Within PET-OMAD-S+D3(BJ) (machine-learned potential), NaLiNb2O6 (R3) (+1.6% biaxial strain in the (0001) plane) is found to have a volume of 11.8 Å³ per atom.